DFT results

- clean Mo(110) surface, surface Mo atom (bonded to 10 Mo, and to Cl of the adsorbate; level with the adsorbate-free surface's top heavy atom; one of 3 alike) beside reacted HCl (split into Cl (on Mo) and H (on Mo)), at a coverage of 0.89/nm²: r2SCAN+rVV10 (remark: other products may be lower) shortest Mo-Mo bond distance 2.66 Å, upper end of the Mo–Mo bond-length range 3.15 Å, substrate–adsorbate bond distance d(Mo–Cl) 2.56 Å